With LDA on r²SCAN+rVV10 geometries, we obtain for the 180° domain wall on (10-10) in wurtzite Al0.574Mg0.213Zr0.213N (the zigzag inversion boundary IDB*, one random arrangement of 216 sites) (remark: not checked against measurements; the path didn't fully converge) an average domain wall migration barrier per unit area for a one-step advance of a flat wall of 218 mJ/m².

With rev-vdW-DF2//r²SCAN+rVV10, we obtain for the reaction O-H* + MoO2Cl2 → O-MoO2Cl* + HCl at a full inhibitor layer of butanethiol (bound by BuSH + OH* → C4H9S* + H2O; 3.0 per nm²) on hydroxylated monoclinic ZrO2(-111), with 4.5 bridging OH per nm² (1.33 nm² cell) (remark: not checked against measurements; the separated products may be too high) a ΔE_r for non-interacting reactants going to non-interacting products of -0.34 eV.

With harmonic transition-state theory on r²SCAN+rVV10//rev-vdW-DF2, we obtain for the elementary step CH₂CHCHCH₂* + * → CH₂CHCHCH* + H* on Mo(110) (remark: the same calculation in rev-vdW-DF2 missed its lab check on barriers) a log10 of the forward rate constant in s⁻¹ at 200 °C of 6.9, a log10 of the forward rate constant in s⁻¹ at 300 °C of 8.0, a log10 of the forward rate constant in s⁻¹ at 400 °C of 8.8, a log10 of the reverse reaction rate per site in s⁻¹ at unit coverages and 300 °C of 3.0 and a log10 of the reactive sticking coefficient at 300 °C of 0.0.

With r²SCAN+rVV10 on r²SCAN geometries, we obtain for a single interstitial Li atom in a-ZrSiO₄ (charge q = +1, E_F − E_VBM = E_g/2, mean of the per-cell minimum-energy sites) (remark: not checked against measurements; a learned potential made the glass) a heat of solution relative to bulk Li of -3.07 eV and a solution energy with a gas-phase Li atom as reference of -4.69 eV.

Calculations on the reaction W(Cp)* → W(cyclo[CCHCHCHCH])* + H* on W(110) with RPBE//rev-vdW-DF2 (remark: this method puts whole depositions too far uphill) yield a reaction energy with each species adsorbed separately of 0.32 eV.

Calculations on an O atom (bonded to 1 In and 2 Ga at 1.85 to 2.05 Å) in a-InGaZnO (In:Ga:Zn = 2:2:1) (melt-quench model no. 4, without defects) with r²SCAN with semicore states (remark: such values missed their lab check; a learned potential made the glass) yield a C_Q(¹⁷O) of 6.94 MHz.

With HSE06 (partly with r²SCAN force constants) + T-matrix and Boltzmann transport, we obtain for a P-for-Al substitution in zinc-blende aluminum arsenide (N_defect = 1E+20 cm-3, zero defect charge) (remark: the same calculation in r2SCAN missed its lab check; from a small supercell, whose images affect the defect strongly; the force constants are rough) a LTC at 300 K with the defect modelled solely by its mass difference ΔM of 99.2 W/(m K) and a LTC at 300 K with the defect modelled solely by changes in interatomic force constants of 25.1 W/(m K).

With RPBE//rev-vdW-DF2, we obtain for the reaction Al(N(CH3)2)(Cp)* → Al(N(CH3)2)* + (Cp)* on Al-terminated RuAl(100) (remark: this method puts whole depositions too far uphill) a reaction energy with each species adsorbed separately of -0.01 eV.

Calculations on 1.3×10²¹ cm⁻³ Te-doped SiC (polytype 4H, P63mc, C-site dopant fraction 2.78%) (periodic array of neutral dopants, site beside 4 Si (hexagonal), at the undoped r2SCAN lattice, site symmetry m, no spin-orbit coupling) with LAK on r²SCAN geometries (remark: not checked against measurements; another form is close in energy, and other methods may prefer it; one dopant per cell can't show mixed charge states) yield a number of free carriers each dopant contributes to the host bands of 0.00.

With rev-vdW-DF2, we obtain for SiF₂/t-MoSi₂(112) (Si-terminated) (remark: this method missed its lab check) an adsorption energy E_ads (negative = bound) of -1.79 eV and a formation energy (gas-phase references: HF, SiH₄, H₂) of -2.88 eV.

Calculations on the elementary step C₂H₂_ad → 2 CH_ad on Rh(111) with an O precoverage of 11.9 × 10¹⁴ atoms/cm² (simulation cell of 1.01 nm² in the surface plane) with harmonic transition-state theory on rev-vdW-DF2 (remark: this method missed its lab check on clean surfaces' barriers; the layer rearranges into a higher form than its reference, and a lower one may exist; any barrier to entering the layer is left out) yield a common logarithm of the reaction probability per surface collision from the gas phase at 300 °C, layer blocking not included of -3.2.

Calculations on a Zn atom (neighbours O at 1.89, 1.96 and 1.98 Å; nearest metal In at 2.77 Å; 1.91 Å from the defect) with the most spin in its sphere at an O vacancy (charge +1; the missing O was bonded to 3 In and 1 Zn; nearest metals Zn at 1.9 Å, In at 2.1 Å, In at 2.6 Å, In at 2.6 Å and In at 3.2 Å) in amorphous In-Ga-Zn oxide (In:Ga:Zn = 2:1:3) with r2SCAN meta-GGA (remark: not checked against measurements; a learned potential made the glass; it may ionize in a larger cell; the isotropic part lacks core polarization; this form is never the stable one in HSE06) yield an isotropic part of the ⁶⁷Zn hyperfine interaction of 286 MHz, a principal value of A(⁶⁷Zn) with the smallest magnitude of 273 MHz, an intermediate-magnitude ⁶⁷Zn A-tensor principal component of 277 MHz and a ⁶⁷Zn hyperfine tensor eigenvalue of greatest magnitude of 308 MHz.